Relaxed structures from a DFT study of N on O's site near the interface of amorphous Al2O3 on amorphous InGa3Zn2O8

They can include metastable forms and reference structures, such as a clean host or a free molecule. Learned potentials proposed many of the starting structures, and made any amorphous part.

A periodic cell (Al52Ga30In10NO157Zn20, charge +2, net moment 1 μB), relaxed in r2SCAN:
270
Lattice="11 0 0 0 11 0 0 0 25.3497" pbc="T T T"
O 7.891 9.411 0.242
O 0.353 9.942 0.287
Ga 8.399 4.036 0.361
In 2.546 3.9 0.48
O 5.58 7.162 0.615
Zn 7.633 0.357 0.691
Zn 3.684 0.68 0.734
Ga 9.639 9.124 0.92
Ga 5.557 5.212 1.005
Ga 3.501 7.339 1.026
O 5.84 3.189 1.2
O 3.71 5.456 1.192
O 9.052 5.541 1.2
O 1.594 7.775 1.222
In 0.086 6.242 1.31
O 9.011 2.858 1.626
O 3.064 2.283 1.69
O 3.358 10.07 1.706
O 0.418 1.033 1.816
Zn 10.949 2.902 1.768
Zn 1.493 9.727 1.935
O 6.298 0.357 2.135
O 9.037 10.598 2.112
O 0.886 4.471 2.305
O 9.911 7.849 2.326
Ga 6.055 2.088 2.625
O 6.042 5.517 2.809
Zn 8.377 6.446 2.826
O 3.996 7.803 2.791
O 7.269 8.019 2.994
Ga 10.314 0.389 3.199
Zn 8.729 3.649 3.354
Ga 5.673 7.288 3.392
Ga 3.901 9.842 3.443
In 7.32 10.027 3.427
Ga 2.857 2.005 3.469
O 0.42 9.855 3.613
O 0.955 6.717 3.811
O 7.301 2.432 3.932
O 4.675 2.538 3.867
Zn 4.798 4.575 3.914
Ga 10.745 8.102 3.969
O 2.902 0.324 4.102
Ga 1.312 4.81 4.082
O 10.012 1.905 4.271
O 8.728 5.249 4.328
Zn 2.797 7.142 4.303
O 5.471 9.75 4.381
O 1.789 2.952 4.573
O 3.135 5.237 4.674
O 8.703 10.689 4.888
O 2.997 8.903 5.017
Ga 8.312 1.515 5.221
O 5.247 7.218 5.197
Zn 1.665 10.351 5.151
Ga 5.484 2.438 5.58
O 5.9 4.247 5.621
O 10.013 7.982 5.611
O 0.527 4.701 5.803
Zn 10.675 2.933 5.886
Ga 4.663 8.847 5.978
O 6.656 1.132 6.112
In 7.785 5.006 6.232
Zn 4.77 5.848 6.401
O 8.74 2.868 6.495
In 2.425 3.834 6.545
Zn 10.73 6.314 6.585
O 4.034 2.416 6.732
In 9.095 9.551 6.666
O 0.547 10.284 6.658
O 4.526 10.45 6.976
O 7.055 9.144 7.166
O 0.928 2.446 7.425
O 1.341 7.05 7.405
Ga 6.305 10.8 7.393
O 9.185 5.732 7.5
O 6.291 5.993 7.642
O 3.62 5.073 7.736
Ga 0.842 8.73 7.738
Zn 1.47 0.571 7.758
O 4.199 8.039 7.759
O 8.805 0.229 8.049
Ga 4.418 1.899 8.448
O 10.096 8.823 8.43
In 7.999 2.204 8.457
Ga 3.831 9.778 8.645
O 6.101 1.155 8.697
Zn 2.86 6.7 8.67
In 6.152 7.809 8.759
O 3.112 0.731 8.891
Ga 5.413 4.812 8.922
O 2.001 9.526 8.873
O 7.091 3.98 9.078
Ga 0.33 2.726 9.193
Zn 8.738 5.107 9.257
O 9.607 3.198 9.502
O 5.457 9.688 9.604
O 0.214 0.86 9.677
O 4.473 3.28 9.653
Ga 9.559 10.909 9.748
O 1.581 3.944 9.783
O 4.804 6.294 9.917
Ga 9.478 7.874 9.868
O 7.748 7.312 9.964
Zn 1.865 0.042 10.349
O 10.013 6.209 10.383
O 8.178 0.964 10.543
O 2.013 6.944 10.549
Zn 6.269 0.207 10.551
Ga 3.04 3.332 10.787
O 9.793 9.447 10.935
In 0.726 5.395 11.151
O 2.924 9.801 11.31
O 2.414 1.754 11.528
In 9.089 2.567 11.618
Ga 4.414 6.344 11.71
Zn 7.833 6.296 11.723
Ga 2.103 8.285 11.834
O 5.282 0.987 12.031
O 10.936 3.528 11.955
O 3.461 4.681 11.993
O 8.2 4.44 12.137
O 6.044 6.847 12.396
Zn 3.634 0.15 12.499
O 10.262 1.081 12.797
Ga 1.043 1.542 12.794
Ga 9.802 9.073 12.77
O 3.437 7.467 12.865
O 8.445 7.83 12.935
O 0.577 8.3 13.002
O 0.603 5.618 13.297
Ga 6.167 1.801 13.38
O 1.927 0.048 13.499
Ga 6.684 8.213 13.523
O 8.006 2.098 13.608
O 5.95 3.624 13.612
Al 10.983 4.04 13.669
Zn 4.079 4.09 13.684
Al 7.78 4.075 13.812
O 6.542 10.01 13.769
O 1.195 2.83 14.069
Al 0.629 7.028 14.297
O 9.652 10.016 14.342
Ga 9.411 0.946 14.536
O 9.5 4.023 14.63
Al 3.71 7.482 14.634
O 7.483 5.6 14.753
O 4.141 5.686 14.922
O 5.639 7.604 15.026
O 5.508 1.294 15.085
O 3.301 9.231 15.104
Al 1.936 10.43 15.122
O 2.073 6.816 15.265
O 10.226 7.241 15.336
Al 6.489 10.778 15.325
O 3.258 3.384 15.413
Al 5.829 5.795 15.515
Al 1.419 2.494 15.818
Al 2.556 5.105 15.799
Al 9.856 8.982 15.794
O 8.088 0.361 15.886
O 10.496 1.902 15.917
Al 8.619 6.507 15.859
O 2.227 0.914 16.026
Al 4.776 2.664 16.048
O 0.876 4.284 16.135
O 0.576 9.65 16.053
O 8.206 8.257 16.174
O 5.776 4.099 16.335
Al 9.783 3.557 16.399
O 5.767 9.758 16.551
Al 4.087 9.341 16.693
O 8.088 2.921 16.982
Al 6.54 8.133 16.961
O 8.959 5.181 17.079
O 6.708 6.308 17.052
Al 7.188 4.47 17.343
O 4.29 7.723 17.289
Al 8.072 1.236 17.422
O 4.339 1.928 17.554
O 2.75 5.29 17.551
O 2.943 10.185 17.639
O 1.621 2.52 17.787
Al 1.146 9.632 17.769
Al 2.74 1.008 17.862
Al 1.274 4.348 18.135
Al 2.92 6.961 18.058
O 6.612 0.648 18.23
O 10.406 3.501 18.208
O 1.502 7.98 18.203
O 10.298 9.133 18.338
O 9.454 0.876 18.48
Al 0.027 1.833 18.543
O 0.283 5.815 18.539
O 0.968 0.202 18.623
O 7.031 8.703 18.617
Al 9.705 5.122 18.857
Al 5.227 1.598 19.047
Al 10.875 7.501 18.994
N 6.716 4.256 19.216
O 9.048 6.808 19.191
Al 6.552 10.28 19.41
Al 9.608 10.375 19.427
O 3.517 0.962 19.617
O 6.187 3.076 19.656
O 3.411 6.764 19.741
Al 7.597 7.534 19.843
O 1.896 4.236 20.013
O 5.022 9.464 19.994
O 6.008 6.683 20.147
O 0.536 1.891 20.269
O 8.085 10.368 20.32
Al 4.671 7.799 20.433
Al 1.094 0.16 20.497
O 5.864 0.78 20.541
O 9.829 4.741 20.604
O 2.245 9.748 20.612
O 0.288 7.52 20.722
Al 3.854 10.591 20.714
Al 6.086 5.07 20.802
Al 2.929 5.437 20.775
O 10.549 10.371 20.901
Al 1.365 3.042 21.233
O 4.424 4.588 21.321
Al 0.12 5.851 21.527
O 7.583 8.087 21.49
Al 1.821 8.172 21.589
Al 6.842 1.556 21.789
O 1.878 6.213 21.946
O 3.715 8.13 21.898
Al 8.019 9.662 21.968
O 8.442 2.379 22.056
Al 9.021 4.279 22.119
O 7.328 4.949 22.081
O 1.209 0.47 22.28
O 2.783 2.547 22.267
O 0.394 3.966 22.376
O 4.04 10.995 22.482
Al 4.258 3.435 22.692
Al 10.858 10.305 22.732
O 7.026 10.981 22.736
O 5.783 2.547 22.809
O 9.861 6.029 22.786
O 9.384 9.261 23.008
Al 2.64 0.926 23.092
O 1.027 8.893 23.077
O 5.183 6.297 23.256
Al 6.78 5.816 23.543
Al 4.325 7.766 23.496
Al 9.382 7.537 23.569
Al 5.442 10.729 23.568
Al 8.97 1.91 23.709
O 10.222 0.697 23.981
O 9.393 3.707 24.017
O 5.531 9.031 24.011
Al 0.186 4.053 24.107
O 7.751 7.14 24.161
O 4.167 3.501 24.444
O 3.013 7.937 24.632
O 2.242 0.621 24.735
O 7.622 1.914 24.842
Al 5.819 2.589 24.775
Al 1.2 8.4 24.818
O 5.209 0.859 24.878
O 6.786 4.622 24.884
O 1.05 5.264 24.992
O 10.432 7.714 25.003
O 0.676 2.695 25.142
Al 6.703 8.222 25.117
Al 0.565 0.823 25.332

A periodic cell (Al52Ga30In10NO157Zn20, charge +3), relaxed in r2SCAN:
270
Lattice="11 0 0 0 11 0 0 0 25.3497" pbc="T T T"
Al 0.604 0.851 0.021
O 7.911 9.508 0.278
O 0.388 9.98 0.298
O 5.554 7.166 0.412
Ga 8.467 4.109 0.458
In 2.553 3.911 0.567
Zn 3.708 0.682 0.719
Zn 7.709 0.431 0.758
Ga 9.668 9.161 0.934
Ga 3.557 7.373 0.96
Ga 5.548 5.195 1.07
O 5.811 3.174 1.233
O 3.725 5.494 1.221
O 1.668 7.822 1.181
O 9.154 5.575 1.294
In 0.169 6.289 1.382
O 3.093 2.256 1.713
O 9.013 2.869 1.68
O 3.397 10.073 1.689
Zn 10.953 2.905 1.829
O 0.458 1.045 1.859
Zn 1.528 9.763 1.941
O 6.309 0.361 2.144
O 9.079 10.635 2.143
O 0.953 4.448 2.321
O 9.951 7.905 2.348
Ga 6.059 2.08 2.658
O 4.066 7.815 2.741
O 6.067 5.543 2.825
Zn 8.438 6.494 2.882
O 7.276 8.038 2.891
Ga 10.357 0.395 3.245
Zn 8.727 3.67 3.412
Ga 5.715 7.314 3.427
Ga 3.951 9.834 3.422
In 7.357 10.031 3.419
Ga 2.886 1.989 3.491
O 0.475 9.87 3.635
O 0.966 6.709 3.737
O 4.691 2.547 3.892
Zn 4.834 4.583 3.945
O 7.316 2.428 3.952
Ga 10.794 8.128 3.989
O 2.967 0.306 4.115
Ga 1.355 4.792 4.099
Zn 2.823 7.134 4.202
O 10.031 1.913 4.299
O 8.721 5.275 4.372
O 5.516 9.701 4.371
O 1.829 2.941 4.6
O 3.159 5.258 4.669
O 8.727 10.682 4.896
O 3.035 8.866 4.979
Ga 8.324 1.505 5.237
O 5.307 7.196 5.215
Zn 1.737 10.334 5.172
Ga 5.491 2.429 5.605
O 5.904 4.236 5.643
O 10.04 7.972 5.614
O 0.542 4.699 5.801
Zn 10.666 2.945 5.911
Ga 4.678 8.815 5.975
O 6.665 1.115 6.12
In 7.772 5.01 6.274
Zn 4.754 5.843 6.411
O 8.736 2.868 6.505
In 2.426 3.805 6.574
Zn 10.728 6.296 6.595
O 4.039 2.391 6.748
In 9.092 9.527 6.664
O 0.589 10.261 6.657
O 4.525 10.418 6.965
O 7.056 9.117 7.169
O 0.919 2.43 7.428
O 1.335 7.028 7.415
Ga 6.303 10.773 7.385
O 9.184 5.745 7.527
Zn 1.478 0.566 7.744
O 3.622 5.049 7.747
O 6.281 5.979 7.652
O 4.199 8.006 7.747
Ga 0.847 8.713 7.742
O 8.812 0.21 8.028
In 7.99 2.169 8.448
O 10.097 8.819 8.434
Ga 4.421 1.865 8.46
Ga 3.829 9.745 8.636
O 6.098 1.114 8.701
Zn 2.86 6.684 8.662
In 6.148 7.782 8.768
O 3.107 0.695 8.88
Ga 5.41 4.784 8.925
O 2.01 9.469 8.899
O 7.09 3.953 9.045
Ga 0.325 2.69 9.202
Zn 8.748 5.06 9.265
O 9.599 3.16 9.488
O 5.446 9.652 9.605
O 0.211 0.824 9.674
O 4.482 3.245 9.664
Ga 9.56 10.864 9.725
O 1.593 3.906 9.756
Ga 9.47 7.834 9.849
O 4.813 6.263 9.928
O 7.739 7.286 9.982
Zn 1.864 0.002 10.335
O 10.017 6.179 10.38
Zn 6.267 0.166 10.548
O 8.176 0.915 10.53
O 2.049 6.906 10.545
Ga 3.036 3.291 10.78
O 9.77 9.407 10.924
In 0.744 5.365 11.111
O 2.928 9.777 11.313
O 2.414 1.713 11.524
In 9.086 2.518 11.592
Zn 7.797 6.245 11.71
Ga 4.379 6.306 11.708
Ga 2.102 8.263 11.811
O 10.94 3.492 11.898
O 5.28 0.919 12.043
O 3.431 4.644 11.989
O 8.159 4.374 12.092
O 6.013 6.789 12.423
Zn 3.622 0.112 12.508
Ga 9.779 9.028 12.745
O 10.248 1.069 12.79
Ga 1.035 1.498 12.778
O 3.414 7.438 12.875
O 8.423 7.775 12.944
O 0.569 8.278 12.963
O 0.628 5.577 13.26
Ga 6.136 1.735 13.402
O 1.911 0.013 13.507
Ga 6.661 8.166 13.515
O 7.975 2.035 13.623
O 5.91 3.559 13.592
Al 10.988 3.999 13.601
Zn 4.032 4.019 13.672
Al 7.762 3.992 13.767
O 6.48 9.944 13.816
O 1.198 2.8 14.041
Al 0.645 6.999 14.236
O 9.608 9.999 14.303
Ga 9.39 0.923 14.53
O 9.503 3.981 14.546
Al 3.673 7.436 14.64
O 7.449 5.51 14.716
O 4.092 5.632 14.904
O 5.466 1.229 15.119
O 5.614 7.551 15.052
O 3.273 9.191 15.122
Al 1.903 10.393 15.126
O 10.236 7.244 15.24
O 2.042 6.775 15.269
O 3.21 3.34 15.425
Al 6.45 10.718 15.361
Al 5.78 5.694 15.46
Al 8.676 6.454 15.702
Al 9.815 8.955 15.736
Al 1.39 2.443 15.797
Al 2.499 5.053 15.795
O 8.051 0.278 15.933
O 10.498 1.861 15.879
O 2.214 0.872 16.039
Al 4.721 2.608 16.058
O 0.805 4.225 16.124
O 8.172 8.169 16.086
O 0.523 9.635 16.052
Al 9.85 3.57 16.337
O 5.761 4.003 16.298
O 5.739 9.707 16.638
Al 4.032 9.295 16.717
O 8.119 2.874 16.845
Al 6.48 7.974 16.822
O 9.013 5.175 16.919
O 6.63 6.193 16.993
Al 7.282 4.45 17.103
O 4.224 7.675 17.3
Al 8.03 1.239 17.414
O 2.667 5.239 17.548
O 4.261 1.94 17.596
O 2.885 10.137 17.667
O 1.57 2.482 17.801
Al 1.07 9.589 17.778
Al 2.677 0.963 17.872
Al 2.838 6.907 18.037
O 10.345 3.468 18.215
Al 1.191 4.316 18.164
O 1.424 7.924 18.177
O 6.523 0.648 18.267
O 10.25 9.111 18.35
O 9.403 0.877 18.473
O 6.954 8.451 18.505
O 0.913 0.177 18.642
Al 10.977 1.823 18.553
O 0.186 5.746 18.577
Al 9.561 5.036 18.946
N 7.527 4.457 18.987
Al 10.799 7.438 18.982
Al 6.529 10.044 19.025
Al 5.119 1.561 19.068
O 9.018 6.778 19.181
Al 9.535 10.364 19.39
O 3.565 0.825 19.654
O 6.551 4.399 19.734
O 3.376 6.748 19.719
Al 7.584 7.465 19.854
O 5.048 9.541 19.938
O 1.867 4.215 20.039
O 7.925 10.286 20.108
O 5.971 6.692 20.228
O 0.501 1.89 20.285
Al 4.64 7.827 20.308
O 6.029 2.087 20.396
Al 0.969 0.146 20.508
O 2.093 9.688 20.573
O 9.883 4.774 20.704
O 0.223 7.533 20.713
Al 3.7 10.415 20.728
Al 2.89 5.428 20.775
O 10.38 10.438 20.929
Al 1.321 3.042 21.269
Al 5.925 5.414 21.422
O 4.328 4.609 21.457
Al 0.104 5.892 21.542
O 7.663 8.091 21.465
Al 1.738 8.154 21.584
Al 6.902 1.854 21.832
O 3.743 8.233 21.812
Al 7.997 9.726 21.836
O 1.869 6.272 21.933
O 8.536 2.503 22.162
Al 9.084 4.361 22.237
O 1.182 0.423 22.268
O 2.756 2.508 22.278
O 7.416 5.037 22.309
O 4.036 0.008 22.401
O 6.941 0.108 22.463
O 0.421 3.972 22.459
Al 4.209 3.388 22.756
Al 10.791 10.347 22.779
O 9.911 6.095 22.855
O 5.817 2.672 22.964
O 5.39 6.388 22.993
O 9.295 9.36 23.022
Al 2.618 0.896 23.07
O 0.961 8.896 23.069
Al 4.405 7.826 23.411
Al 5.47 10.801 23.466
Al 9.415 7.632 23.578
Al 9.025 1.993 23.802
Al 6.885 5.904 23.764
O 5.604 9.099 23.916
O 10.251 0.747 24.027
O 9.442 3.779 24.145
Al 0.239 4.095 24.185
O 7.82 7.256 24.257
O 4.134 3.535 24.502
O 3.062 7.935 24.533
O 2.258 0.619 24.72
O 5.201 0.858 24.827
Al 5.811 2.581 24.831
Al 1.222 8.425 24.807
O 7.631 1.922 24.865
O 6.832 4.706 25.044
O 10.45 7.779 25.026
O 1.099 5.313 25.052
Al 6.724 8.345 25.131
O 0.71 2.72 25.204

A periodic cell (Al52Ga30In10NO157Zn20, charge +5), relaxed in r2SCAN:
270
Lattice="11 0 0 0 11 0 0 0 25.3497" pbc="T T T"
O 5.567 7.281 0.122
O 7.984 9.626 0.193
O 0.371 10.003 0.304
Ga 8.49 4.198 0.418
In 2.508 3.912 0.534
Zn 3.656 0.695 0.701
Zn 7.749 0.51 0.804
Ga 3.612 7.41 0.822
Ga 9.667 9.195 0.948
O 3.741 5.519 1.076
O 1.7 7.826 1.085
Ga 5.454 4.898 1.223
O 9.214 5.633 1.25
O 5.749 3.025 1.259
In 0.217 6.32 1.368
O 8.978 2.914 1.62
O 3.05 2.278 1.705
O 3.397 10.079 1.672
O 0.399 1.091 1.802
Zn 10.919 2.943 1.77
Zn 1.54 9.744 1.924
O 6.33 0.305 2.167
O 9.078 10.645 2.171
O 0.971 4.449 2.277
O 9.973 7.938 2.345
O 4.106 7.793 2.632
Ga 6.042 1.996 2.729
O 7.273 8.015 2.823
O 6.02 5.49 2.859
Zn 8.482 6.51 2.858
Ga 10.376 0.422 3.237
Zn 8.717 3.658 3.393
Ga 5.72 7.295 3.396
Ga 3.975 9.844 3.393
In 7.389 9.991 3.448
Ga 2.878 1.998 3.493
O 0.496 9.894 3.619
O 0.964 6.715 3.674
O 4.685 2.539 3.926
O 7.33 2.418 3.951
Ga 10.813 8.149 3.993
O 2.988 0.308 4.105
Zn 4.845 4.588 4.089
Ga 1.344 4.787 4.078
Zn 2.845 7.121 4.083
O 10.023 1.93 4.29
O 8.706 5.275 4.342
O 5.528 9.652 4.355
O 1.816 2.945 4.601
O 3.131 5.268 4.658
O 3.051 8.839 4.91
O 8.742 10.678 4.924
Ga 8.324 1.501 5.25
O 5.311 7.157 5.187
Zn 1.766 10.311 5.163
O 10.089 8.002 5.637
Ga 5.461 2.399 5.655
O 5.906 4.199 5.728
O 0.532 4.715 5.783
Zn 10.671 2.949 5.907
Ga 4.673 8.786 5.945
O 6.654 1.086 6.104
In 7.789 4.998 6.262
O 8.737 2.866 6.52
Zn 4.762 5.911 6.498
In 2.425 3.845 6.574
Zn 10.742 6.305 6.606
In 9.122 9.544 6.701
O 0.66 10.26 6.689
O 3.997 2.373 6.774
O 4.527 10.387 6.947
O 7.095 9.115 7.197
O 0.929 2.447 7.433
Ga 6.302 10.757 7.383
O 9.186 5.759 7.523
O 1.308 7.026 7.49
Zn 1.557 0.609 7.698
O 6.319 5.966 7.697
O 4.234 7.966 7.725
O 3.619 5.06 7.777
Ga 0.863 8.726 7.797
O 8.853 0.228 8.049
Ga 4.428 1.865 8.485
In 8.016 2.165 8.48
O 10.118 8.897 8.542
Ga 3.853 9.716 8.622
O 6.112 1.112 8.696
Zn 2.852 6.681 8.709
In 6.19 7.784 8.786
O 3.123 0.673 8.887
Ga 5.457 4.783 8.976
O 2.065 9.404 8.958
O 7.13 3.946 9.135
Ga 0.353 2.67 9.212
Zn 8.795 5.04 9.248
O 9.635 3.157 9.527
O 5.461 9.648 9.594
O 0.236 0.821 9.732
O 4.504 3.249 9.679
Ga 9.605 10.822 9.741
O 1.591 3.917 9.784
Ga 9.485 7.866 9.943
O 4.851 6.266 9.978
O 7.74 7.37 10.087
Zn 1.88 10.963 10.335
O 9.98 6.171 10.444
Zn 6.304 0.15 10.537
O 8.213 0.893 10.554
O 2.03 6.899 10.595
Ga 3.052 3.317 10.784
In 0.734 5.362 11.143
O 9.78 9.41 11.051
O 2.943 9.78 11.36
O 2.462 1.738 11.543
In 9.14 2.473 11.611
Zn 7.906 6.201 11.72
Ga 4.461 6.277 11.766
Ga 2.151 8.251 11.852
O 10.998 3.447 11.957
O 3.463 4.64 12.023
O 5.355 0.866 12.076
O 8.271 4.341 12.186
Zn 3.647 0.147 12.491
O 6.115 6.666 12.525
Ga 1.063 1.554 12.783
O 10.281 1.054 12.894
O 3.502 7.446 12.9
Ga 9.829 9.033 12.884
O 0.628 8.31 13.047
O 8.535 7.682 13.11
O 0.587 5.606 13.311
Ga 6.175 1.71 13.429
O 1.957 0.083 13.518
Ga 6.75 8.101 13.543
O 5.943 3.545 13.584
Al 0.015 4.005 13.643
O 8.008 2.008 13.733
Zn 4.023 3.938 13.682
Al 7.822 3.906 13.815
O 6.581 9.858 13.908
O 1.227 2.821 14.105
Al 0.673 7.03 14.294
O 9.654 9.957 14.501
Ga 9.466 0.891 14.626
O 9.568 3.966 14.65
Al 3.711 7.451 14.677
O 7.517 5.338 14.948
O 4.079 5.602 14.882
O 5.496 1.139 15.137
O 5.694 7.458 15.067
O 3.41 9.265 15.088
Al 1.997 10.428 15.103
O 2.085 6.812 15.295
Al 5.745 5.577 15.398
O 10.322 7.265 15.406
Al 6.56 10.69 15.406
O 3.241 3.325 15.488
Al 8.779 6.472 15.746
Al 1.49 2.453 15.843
Al 2.538 5.093 15.825
O 8.101 0.309 16.034
O 10.584 1.858 16.014
Al 9.93 8.96 16.001
O 2.305 0.871 16.086
Al 4.717 2.486 16.074
O 0.717 9.598 16.058
O 5.788 3.862 16.213
O 0.878 4.262 16.203
O 8.142 8.062 16.287
Al 9.961 3.566 16.405
Al 4.108 9.362 16.69
Al 7.345 4.433 16.834
Al 6.347 7.786 16.82
O 5.876 9.693 16.793
O 8.187 2.917 16.989
O 9.031 5.195 17.038
O 6.472 6.013 17.063
O 4.246 7.682 17.104
Al 8.057 1.274 17.51
O 4.337 1.851 17.643
O 2.766 5.322 17.582
O 3.013 10.146 17.727
O 1.662 2.513 17.832
Al 1.248 9.606 17.769
Al 2.732 0.972 17.947
Al 3.027 6.971 18.128
O 10.293 9.093 18.09
Al 1.325 4.342 18.194
O 10.429 3.507 18.252
O 1.571 7.96 18.338
O 6.61 0.647 18.36
O 9.446 0.882 18.516
Al 0.029 1.831 18.516
O 0.961 0.187 18.612
O 0.302 5.786 18.61
O 6.433 8.083 18.631
Al 6.488 9.912 18.705
N 5.948 4.543 18.808
O 4.852 4.409 18.89
Al 9.706 5.093 18.873
Al 10.859 7.474 18.92
O 9.069 6.837 19.059
Al 5.145 1.457 19.151
Al 9.579 10.292 19.27
O 3.518 0.858 19.746
O 3.875 6.791 19.734
Al 7.53 7.192 19.695
O 5.085 9.808 19.795
O 7.972 9.823 19.802
O 2.006 4.327 20.026
O 6.532 5.738 20.068
O 0.564 1.968 20.249
O 6.07 2.398 20.249
Al 5.07 8.086 20.315
Al 0.971 0.223 20.498
O 2.018 9.721 20.567
O 9.664 4.835 20.658
O 0.032 7.588 20.677
Al 3.02 5.58 20.781
Al 3.68 10.338 20.785
O 10.375 10.469 20.801
O 6.771 8.028 21.147
Al 1.387 3.139 21.214
Al 0.053 5.898 21.498
Al 1.493 8.27 21.505
O 4.328 4.63 21.564
Al 7.66 9.571 21.602
Al 6.875 1.924 21.684
Al 5.883 5.485 21.686
O 3.967 8.562 21.666
O 1.879 6.492 21.75
O 6.846 0.123 22.134
O 8.459 2.59 22.122
O 1.061 0.443 22.269
O 2.683 2.54 22.311
O 0.496 4.181 22.337
Al 8.893 4.49 22.275
O 3.953 0.104 22.404
O 7.25 5.071 22.654
O 9.062 9.21 22.656
Al 10.59 10.362 22.65
Al 4.179 3.329 22.771
O 9.836 6.135 22.789
O 5.725 2.469 22.915
O 5.248 6.559 22.964
O 0.763 8.934 23.017
Al 2.505 0.909 23.058
Al 4.4 8.092 23.323
Al 5.456 10.996 23.35
Al 9.375 7.643 23.572
Al 8.967 2.026 23.744
O 5.685 9.29 23.772
O 10.108 0.682 23.959
O 9.43 3.815 24.074
Al 0.231 4.128 24.087
Al 6.556 6.112 24.113
O 7.759 7.356 24.18
O 3.033 8.128 24.419
O 4.176 3.517 24.509
O 2.204 0.622 24.713
O 7.589 1.933 24.817
Al 5.788 2.506 24.835
Al 1.183 8.509 24.76
O 5.188 0.82 24.859
O 1.091 5.316 24.996
O 10.412 7.84 24.987
Al 6.744 8.552 25.023
O 0.651 2.715 25.078
O 6.774 4.763 25.221
Al 0.54 0.85 25.327
